formula, symmetry, method, surface energy [J/m2]
BFe6Ga2 (11-20), P-62m, r2SCAN, 1.98
CaCuLiSi (021), Pmmn, r2SCAN, 0.79
CsCuS4 (011), P2_12_12_1, r2SCAN, 0.17
CuNiO2 (100), C2/m, r2SCAN, 0.79